Simulation summary

LiNi12O13 (C2/m, monoclinic) by DFT-r2SCAN → calculated band gap 0.0 eV